Computed values

[LAK on r2SCAN geometries] F-43m GaSb host with sulfur incorporated at 1.56% of the antimony lattice positions (2.7×10²⁰ cm⁻³), without spin-orbit coupling, r2SCAN+rVV10 cell size and shape kept as before doping, periodically spaced neutral dopants (remark: not checked against measurements; the sampled k-points may miss some valleys): Fermi level position above the CBM (pristine host, same electron density, compensating jellium) = 0.348 eV
[r2SCAN on r2SCAN+rVV10 geometries] MoSe2 (2H polytype, P63/mmc) containing 5.0×10²⁰ Cl atoms per cm³ on 1.56% of its Se lattice sites, bulk layered host, neutral dopants in periodic supercell geometry, lattice held at undoped r2SCAN+rVV10 values, site sym. 3m, w/o SOC (remark: not checked against measurements; another form is close in energy, and other methods may prefer it): Fermi level position above the conduction band edge of the undoped host in the rigid-band approximation (RBA) at the same electron count = 0.110 eV, g(EF) of the undoped host in the rigid-band model at equal electron concentration = 7.2e+21 per eV per cm³
[LAK on r2SCAN geometries] Zn2SnO4 (P4122) with In replacing 6.25% of the Zn atoms, i.e. 1.5×10²¹ In atoms per cm³, dopants: neutral and periodic, site neighbors: 6 O, lattice: undoped r2SCAN, site symmetry: 2, SOC: off (remark: not checked against measurements; another form is close in energy, and other methods may prefer it): Fermi level position above the CBM (pristine host, same electron density, compensating jellium) = 1.366 eV
[r2SCAN on r2SCAN+rVV10 geometries] MoSe2 (2H polytype, P63/mmc) containing 6.7×10²⁰ Re atoms per cm³ on 4.17% of its Mo lattice sites, periodically doped bulk layered solid, neutral dopants, cell held at the pristine r2SCAN+rVV10 size and shape, no spin-orbit interaction (remark: not checked against measurements): Fermi level position above the conduction band edge of the undoped host in the rigid-band approximation (RBA) at the same electron count = 0.132 eV, g(EF) of the undoped host in the rigid-band model at equal electron concentration = 8.1e+21 per eV per cm³
[LAK on r2SCAN geometries] F-43m GaSb host with germanium incorporated at 1.56% of the gallium lattice positions (2.7×10²⁰ cm⁻³), without spin-orbit coupling, r2SCAN+rVV10 cell size and shape kept as before doping, periodically spaced neutral dopants (remark: not checked against measurements): Fermi level position above the conduction band edge of the undoped host in the rigid-band approximation (RBA) at the same electron count = 0.349 eV, g(EF) of the undoped host in the rigid-band model at equal electron concentration = 2e+21 per eV per cm³
[TASK on r2SCAN geometries] S-substituted GaAlAs2 (P-4m2, 3.12% of As atoms replaced, dopant density 6.8×10²⁰ cm⁻³), neutral dopants arranged periodically in an ordered alloy, fixed undoped r2SCAN cell, without spin-orbit interaction (remark: not checked against measurements; the sampled k-points may miss some valleys): Fermi energy EF above the conduction-band minimum (CBM) = 0.463 eV
[r2SCAN] Ia-3 In2O3 with 4.8×10²⁰ Nb atoms/cm³ occupying 1.56% of the In positions, dopants: neutral and periodic, site neighbors: 6 O, lattice: undoped r2SCAN, site symmetry: 2, SOC: off (remark: not checked against measurements): Fermi level position above the conduction band edge of the undoped host in the rigid-band approximation (RBA) at the same electron count = 1.207 eV, g(EF) of the undoped host in the rigid-band model at equal electron concentration = 1.6e+21 per eV per cm³
[LAK on r2SCAN geometries] InN (P63mc) with Ge on 2.78% of the In sites (8.9×10²⁰ cm⁻³), periodic array of neutral dopants, at the undoped r2SCAN lattice, no spin-orbit coupling (remark: not checked against measurements): Fermi level position above the CBM (pristine host, same electron density, compensating jellium) = 1.523 eV
[r2SCAN] BAs (F-43m) with Sn on 6.25% of the B sites (2.3×10²¹ cm⁻³), periodic array of neutral dopants, at the undoped r2SCAN lattice, no spin-orbit coupling (remark: not checked against measurements; the Fermi level is uncertain): Fermi energy EF above the conduction-band minimum (CBM) = 0.435 eV
[LAK on r2SCAN geometries] Al-doped ZnSe (F-43m, 6.25% of Zn sites substituted, 1.4×10²¹ cm⁻³), periodic dopants in charge state q = 0, undoped lattice parameters from r2SCAN, w/o SOC (remark: not checked against measurements; the sampled k-points may miss some valleys): Fermi energy EF above the conduction-band minimum (CBM) = 1.201 eV
[TASK on r2SCAN geometries] Se-doped BAs (F-43m, 3.12% of As sites substituted, 1.1×10²¹ cm⁻³), periodic dopants in charge state q = 0, undoped lattice parameters from r2SCAN, w/o SOC (remark: not checked against measurements): Fermi energy EF above the conduction-band minimum (CBM) = 0.295 eV
[r2SCAN] Cl-doped wurtzite CdS (P6₃mc) with Cl on 2.78% of the S sites (5.5×10²⁰ cm⁻³), without spin-orbit coupling, r2SCAN+rVV10 cell size and shape kept as before doping, periodically spaced neutral dopants (remark: not checked against measurements): Fermi level position above the conduction band edge of the undoped host in the rigid-band approximation (RBA) at the same electron count = 0.946 eV, g(EF) of the undoped host in the rigid-band model at equal electron concentration = 1.3e+21 per eV per cm³
[LAK on r2SCAN geometries] Bi-substituted Si3Ge (P-4m2, 1.56% of Ge atoms replaced, dopant density 1.9×10²⁰ cm⁻³), neutral dopants arranged periodically in an ordered alloy, fixed undoped r2SCAN cell, without spin-orbit interaction (remark: not checked against measurements; the sampled k-points may miss some valleys): Fermi energy EF above the conduction-band minimum (CBM) = 0.209 eV
[LAK on r2SCAN geometries] substitutionally I-doped w-CdSe (P6_3mc), I on 6.25% of the Se sites, 1.1×10²¹ cm⁻³, without spin-orbit coupling, r2SCAN+rVV10 cell size and shape kept as before doping, periodically spaced neutral dopants (remark: not checked against measurements): Fermi level position above the conduction band edge of the undoped host in the rigid-band approximation (RBA) at the same electron count = 1.420 eV, g(EF) of the undoped host in the rigid-band model at equal electron concentration = 2.1e+21 per eV per cm³
[HSE06 on r2SCAN geometries] P63mc phase of ZnO incorporating 1.2×10²¹ Bi atoms per cm³ in place of 2.78% of its Zn atoms, periodic dopants in charge state q = 0, undoped lattice parameters from r2SCAN, w/o SOC (remark: not checked against measurements): Fermi energy EF above the conduction-band minimum (CBM) = 0.924 eV
[HSE06 on r2SCAN geometries] c-BN:O (F-43m) with O_N on 6.25% of N sites, 5.3×10²¹ cm⁻³, periodic dopants in charge state q = 0, undoped lattice parameters from r2SCAN, w/o SOC (remark: not checked against measurements): Fermi level position above the CBM (pristine host, same electron density, compensating jellium) = 1.209 eV